ωB97M-V/SMD//B3LYP-D4 with no outer waters predicts that the formation of [Ta(C6H5O)(OH)4(H2O)] and H2O from [TaO(OH)3(H2O)2] and C6H6O in aqueous solution (ligand, in any protonation state: phenolate) (remark: not checked against measurements, and ωB97M-V/SMD's mean absolute error on binding constants is 8.1 log units) has a log K at 25 °C of 2.3 and a standard Gibbs energy of reaction (ΔrG°) at 25 °C of -13.1 kJ/mol. r2SCAN-D4/SMD//B3LYP-D4 with 12 explicit outer waters gives the aqueous equilibrium [WO3(OH)]⁻ + C6H8O7 ⇌ [WO2(C6H6O7)(OH)]⁻ + H2O (ligand, in any protonation state: citrate) (remark: not checked against measurements, and ωB97M-V/SMD's mean absolute error on binding constants is 1.8 log units) a log K at 25 °C of 8.8. ωB97M-V/SMD//B3LYP-D4 with 12 explicit outer waters predicts that the formation of [Si(C7H5O3)(OH)3] and H2O from [Si(OH)4] and C7H6O3 in aqueous solution (ligand, in any protonation state: salicylate) (remark: not checked against measurements, and ωB97M-V/SMD's mean absolute error on binding constants is 1.8 log units) has a log K at 25 °C of -3.0 and a standard Gibbs energy of reaction (ΔrG°) at 25 °C of 17.1 kJ/mol. r2SCAN-D4/SMD//B3LYP-D4 with 12 explicit outer waters gives the aqueous equilibrium [Hf(OH)6]²⁻ + C2H2O4 ⇌ [Hf(C2O4)(OH)4]²⁻ + 2 H2O (ligand, in any protonation state: oxalate) (remark: not checked against measurements, and ωB97M-V/SMD's mean absolute error on binding constants is 1.8 log units; a structure keeps a stray imaginary mode) a log K at 25 °C of 14.1. ωB97M-V/C-PCM//B3LYP-D4 with no outer waters predicts that the aqueous equilibrium [MoO2(OH)2(H2O)] + H3PO4 ⇌ [MoO2(H2PO4)(OH)(H2O)2] (ligand, in any protonation state: phosphate) (remark: not checked against measurements, and ωB97M-V/SMD's mean absolute error on binding constants is 8.1 log units) has a log K at 25 °C of 1.7. ωB97M-V/SMD//B3LYP-D4 with 12 explicit outer waters plus a DLPNO-CCSD(T) correction found without them gives the formation of [Sn(NH2OH)(OH)4(H2O)] and H2O from [Sn(OH)4(H2O)2] and NH2OH in aqueous solution (ligand, in any protonation state: hydroxylamine) (remark: not checked against measurements, and ωB97M-V/SMD's mean absolute error on binding constants is 1.8 log units) a log K at 25 °C of 1.1. LC-ωPBE-D3(BJ)/SMD//B3LYP-D4 with no outer waters and a literature proton hydration energy predicts that the aqueous conversion of Ti(OH)4(H2O)2, C2F3O2⁻ and H⁺ into TiO(C2F3O2)(OH)(H2O)3 plus H2O (ligand, in any protonation state: trifluoroacetate) (remark: not checked against measurements, and ωB97M-V/SMD's mean absolute error on binding constants is 8.1 log units) has a log K at 25 °C of 7.0. ωB97M-V/SMD//B3LYP-D4 with 12 explicit outer waters gives the aqueous equilibrium [SiO(OH)3]⁻ + H4SiO4 ⇌ [Si(H2SiO4)(OH)3]⁻ + H2O (ligand, in any protonation state: silicate) (remark: not checked against measurements, and ωB97M-V/SMD's mean absolute error on binding constants is 1.8 log units) a log K at 25 °C of 2.1 and a standard Gibbs energy of reaction (ΔrG°) at 25 °C of -12.2 kJ/mol. ωB97M-V/SMD//B3LYP-D4 with no outer waters predicts that [Hf(OH)2(H2O)6]²⁺ + C2H5NO2 = [Hf(C2H5NO2)(OH)2(H2O)3]²⁺ + 3 H2O (aqueous) (ligand, in any protonation state: glycinate) (remark: not checked against measurements, and ωB97M-V/SMD's mean absolute error on binding constants is 8.1 log units) has a log K at 25 °C of 8.2 and a standard Gibbs energy of reaction (ΔrG°) at 25 °C of -47.0 kJ/mol. r2SCAN-D4/SMD//B3LYP-D4 with 12 explicit outer waters gives the conversion of [Ge(OH)4] to [Ge(C3H3O4)(OH)3(H2O)] by uptake of one C3H4O4 molecule in water (ligand, in any protonation state: malonate) (remark: not checked against measurements, and ωB97M-V/SMD's mean absolute error on binding constants is 1.8 log units) a log K at 25 °C of -0.5. PBE0-D3(BJ)/SMD//B3LYP-D4 with 12 explicit outer waters predicts that the aqueous-phase conversion of [TeO(OH)5]⁻ to [TeO(HO2)(OH)4]⁻ by H2O2 with release of H2O (ligand, in any protonation state: peroxide) (remark: not checked against measurements, and ωB97M-V/SMD's mean absolute error on binding constants is 1.8 log units) has a log K at 25 °C of -0.1. ωB97M-V/C-PCM//B3LYP-D4 with no outer waters gives the aqueous-phase conversion of [VO2(OH)2]⁻ to [VO(O2)(OH)2]⁻ by H2O2 with release of H2O (ligand, in any protonation state: peroxide) (remark: not checked against measurements, and ωB97M-V/SMD's mean absolute error on binding constants is 8.1 log units) a log K at 25 °C of 5.2. r2SCAN-D4/SMD//B3LYP-D4 with no outer waters gives the aqueous equilibrium [B(OH)4]⁻ + C3H4O4 ⇌ [B(C3H2O4)(OH)2]⁻ + 2 H2O (ligand, in any protonation state: malonate) (remark: not checked against measurements, and ωB97M-V/SMD's mean absolute error on binding constants is 8.1 log units) a log K at 25 °C of 11.9. ωB97M-V/SMD//B3LYP-D4 with 12 explicit outer waters plus a DLPNO-CCSD(T) correction found without them gives the aqueous speciation reaction [TiCl(OH)3(H2O)2] + Cl⁻ + H⁺ = [TiOCl2(H2O)3] + H2O (remark: not checked against measurements, and ωB97M-V/SMD's mean absolute error on binding constants is 1.8 log units) a log K at 25 °C of 12.0. ωB97M-V/SMD//B3LYP-D4 with 12 explicit outer waters gives the complexation of aqueous Ti(OH)4(H2O)2 by C2H5NO2 to form Ti(C2H4NO2)(OH)3(H2O) plus 2 H2O (ligand, in any protonation state: glycinate) (remark: not checked against measurements, and ωB97M-V/SMD's mean absolute error on binding constants is 1.8 log units) a log K at 25 °C of 7.4 and a standard Gibbs energy of reaction (ΔrG°) at 25 °C of -42.0 kJ/mol. ωB97M-V/SMD//B3LYP-D4 with 12 explicit outer waters plus a DLPNO-CCSD(T) correction found without them predicts that the aqueous equilibrium [AsO2(OH)2]⁻ + H3PO4 ⇌ [As(HPO4)(OH)4]⁻ (ligand, in any protonation state: phosphate) (remark: not checked against measurements, and ωB97M-V/SMD's mean absolute error on binding constants is 1.8 log units) has a log K at 25 °C of -8.4.